DFT results

According to DFT (r2SCAN), Y2Fe2Ga2C (C2/m) has a mean Bader charge (Y) of 1.70 e, a mean Bader charge (Fe) of 0.06 e, a mean Bader charge (Ga) of -0.90 e and a mean Bader charge (C) of -1.73 e.

At the r2SCAN shifted to the HSE06 gap level, BaC4O4 (I4/mcm) shows an onset of direct absorption at 1 per μm of 4.28 eV, a computed onset above band gap of 0.13 eV, an onset of direct absorption at 10 per μm of 4.71 eV, a direct absorption at 589 nm of 0.00 per μm and an efficiency of an ideal solar cell 0.5 μm thick by direct absorption of 0.0 %.

According to DFT (r2SCAN), Ba4ZrRu3O12 (R-3m) has a bulk over shear modulus of 2.91, a longitudinal sound speed of 5.35 km/s, a transverse sound speed of 2.60 km/s, a mean sound speed of 2.92 km/s, a Debye temperature of 360 K and a minimum lattice thermal conductivity of 1.0 W/(m K).

According to DFT (r2SCAN), BaSr2Ga2Al3 (P63/mmc) (remark: metallic, and in good metals electrons carry most of the heat) has a bulk over shear modulus of 1.38, a longitudinal sound speed of 4.52 km/s, a transverse sound speed of 2.74 km/s, a mean sound speed of 3.03 km/s, a Debye temperature of 304 K and a minimum lattice thermal conductivity of 0.63 W/(m K).